{"formula": "Ni2CuSn", "sg": "Fm-3m", "xc": "DFT (LDA)", "density of states within about 0.2 eV of the Fermi level [states/eV per atom]": 0.534, "mean Fermi velocity [10⁵ m/s]": 6.287}
{"formula": "AuNi3C", "sg": "Pm-3m, no. 221", "xc": "DFT-PBEsol", "density of states within about 0.2 eV of the Fermi level [states/eV per atom]": 0.955, "spin polarisation near the Fermi level [%]": 2.48, "shear modulus (Hill average) [GPa]": 64.11, "Young's modulus (Hill average) [GPa]": 176.2, "elastic constant C11 [GPa]": 371.4, "elastic constant C12 [GPa]": 164.6}
{"formula": "NbRu", "sg": "Pm-3m", "case": "on the lattice of VRu", "xc": "rSCAN", "density of states within about 0.2 eV of the Fermi level [states/eV per atom]": 1.145, "mean Fermi velocity [10⁵ m/s]": 4.275}
{"formula": "Si5Sn", "sg": "Cmmm", "xc": "AM05", "density of states within about 0.2 eV of the Fermi level [states/eV per atom]": 0.464}
{"formula": "Cr8Ni", "sg": "I4/mmm", "xc": "DFT (LDA)", "density of states within about 0.2 eV of the Fermi level [states/eV per atom]": 1.260}
{"formula": "GaAu2Mg2", "sg": "Immm, no. 71", "case": "under biaxial strain of +3% in the (010) plane", "xc": "mBEEF", "density of states within about 0.2 eV of the Fermi level [states/eV per atom]": 0.303, "energy relative to the unstrained cell [meV/atom]": 15.60, "mean in-plane stress, positive in tension [GPa]": 4.571}
{"formula": "CrV2B6", "sg": "P6/mmm, no. 191", "xc": "DFT (LDA)", "density of states within about 0.2 eV of the Fermi level [states/eV per atom]": 0.488, "spin polarisation near the Fermi level [%]": 16.66, "largest spin moment on one atom [μB]": 0.541}
{"formula": "CuRhCa3", "sg": "P21/m, no. 11", "xc": "optPBE-vdW", "remark": "doubtful", "density of states within about 0.2 eV of the Fermi level [states/eV per atom]": 0.384}
{"formula": "Ni3PtFe3Mn", "sg": "Cm, no. 8", "xc": "N12", "remark": "not the ground state", "density of states within about 0.2 eV of the Fermi level [states/eV per atom]": 1.297, "spin polarisation near the Fermi level [%]": -5.18, "largest spin moment on one atom [μB]": 2.534}
{"formula": "TaRh2Al", "sg": "P4/mmm", "case": "-3% uniaxial strain along [110], other dimensions held", "xc": "DFT-r2SCAN", "density of states within about 0.2 eV of the Fermi level [states/eV per atom]": 0.453, "mean Fermi velocity [10⁵ m/s]": 6.533, "energy relative to the unstrained cell [meV/atom]": 15.15, "uniaxial stress, positive in tension [GPa]": -11.67}
{"formula": "TiAgGa", "sg": "P63/mmc", "case": "+1.5% biaxial strain in the (0001) plane", "xc": "DFT-PBEsol", "density of states within about 0.2 eV of the Fermi level [states/eV per atom]": 0.868, "mean in-plane stress, positive in tension [GPa]": 3.847}
{"formula": "Ti2GeN", "sg": "R-3m", "xc": "rev-vdW-DF2", "density of states within about 0.2 eV of the Fermi level [states/eV per atom]": 0.646, "mean Fermi velocity [10⁵ m/s]": 3.912}
{"formula": "Pt6CrV", "sg": "P4/mmm, no. 123", "xc": "DFT (LDA)", "density of states within about 0.2 eV of the Fermi level [states/eV per atom]": 1.024, "spin polarisation near the Fermi level [%]": 60.53, "largest spin moment on one atom [μB]": 2.680, "magnetocrystalline anisotropy per volume (positive for an easy axis) [MJ/m³]": -0.172, "orbital moment of the most magnetic element [μB]": 0.108}
{"formula": "InNi2La", "sg": "Pmma, no. 51", "xc": "MS-PBEl", "density of states within about 0.2 eV of the Fermi level [states/eV per atom]": 0.577}
{"formula": "ScSe3", "sg": "Cmcm, no. 63", "case": "+2.4% [010] uniaxial strain", "xc": "DFT (LDA)", "density of states within about 0.2 eV of the Fermi level [states/eV per atom]": 0.190}
{"formula": "CoCd", "sg": "P6/mmm", "case": "spins 120° order", "xc": "DFT-PBEsol", "density of states within about 0.2 eV of the Fermi level [states/eV per atom]": 1.299, "largest spin moment on one atom [μB]": 0.756}